compound & symmetry & theory & result \\
\hline
HfZrTi2O8 & Pmmm, No. 47 & r²SCAN & mean distance from Zr to its 6 nearest neighbours 2.066 Å \\
Ca4Hf3ZrS12 & Pm, No. 6 & PBEsol & mean distance from Zr to its 6 nearest neighbours 2.546 Å; mean distance from Hf to its 6 nearest neighbours 2.529 Å \\
TiZr2SiO8 & C2/m & PBE & mean distance from Zr to its 6 nearest neighbours 2.095 Å \\